Q: What does B2GP-PLYP-D3(BJ)//ωB97X-D3(BJ) give for the gas-phase dissociative ionization e⁻ + Sb(SiH3) → Sb⁺ + SiH3 + 2 e⁻ (remark: not checked against measurements; an atom's spin-orbit lowering may be too small)?
A: The 0 K thermochemical threshold energy is 10.79 eV.

Q: What does r2SCAN-D4//ωB97X-D3(BJ) give for the gas-phase ion-pair formation e⁻ + OsI3 → OsI2⁺ + I⁻ + e⁻ (remark: not checked against measurements)?
A: The 0 K thermochemical threshold energy is 7.73 eV.